Simulation summary

HSE06 hybrid DFT predicts that TiNb2Pt (P42/mmc) (remark: doubtful: it includes the strain energy of another functional's geometry) has a ΔHf of -0.61 eV atom⁻¹. DFT (PBEsol) predicts that tetragonal silver aluminum telluride (AgAlTe2) (I-42d) has a ΔHf of -0.30 eV atom⁻¹.